{"formula": "Ca6SnO8", "sg": "Fm-3m", "case": "ion: Cu, by: interstitial, directions: 1", "xc": "HSE06 (on a learned potential's structures, which DFT didn't relax again where its forces were small, with any size correction from that potential's own relaxations, and in HSE06's lattice)", "remark": "here with no correction for the supercell's size", "migration barrier for interstitial Cu along the easiest path, by HSE06 [eV]": 3.44}